{"compound": "hexagonal InV4C2As", "space_group": "No. 187", "system": "(11-20) surface, 6.0 Å thick", "method": "HISS", "DOS within ~0.2 eV of E_F [states/eV per atom]": 0.434}
{"compound": "monoclinic In3Ag7", "space_group": "No. 12", "system": "(100) surface, 14.6 Å thick", "method": "r2SCAN", "remark": "doubtful", "DOS within ~0.2 eV of E_F [states/eV per atom]": 0.340}